wurtzite GaN [P63mc], Al on Ga's site next to B on Ga's site, charge +1, spin 1/2, about Cs symmetry, nucleus: Ga with 4 N at 1.93 to 2.05 Å, 5.23 Å from the atom with the most spin, mean of 2 alike | r2SCAN on HSE06 geometries | nuclear quadrupole coupling constant (NQCC) of gallium-69: 24.1 MHz | net unpaired spin inside the atomic Voronoi polyhedron: 0.001 electrons
beta-Ga2O3 [C2/m], Mo on Ga's site, charge 0, spin 3/2, on the Ga site with 6 O at a mean 2.00 Å, about Cs symmetry, nucleus: Ga with 4 O at 1.82 to 1.86 Å, 3.37 Å from the atom with the most spin, mean of 2 alike | HSE06 | nuclear quadrupole coupling constant (NQCC) of gallium-69: 14.4 MHz | nuclear quadrupole coupling asymmetry η: 0.82 | net unpaired spin inside the atomic Voronoi polyhedron: 0.005 electrons | net s-electron spin within the atom's projector augmented-wave sphere: 0.003 electrons | site-projected net spin of p character (PAW sphere): 0.003 electrons | atomic d spin population ρd (PAW sphere): 0.001 electrons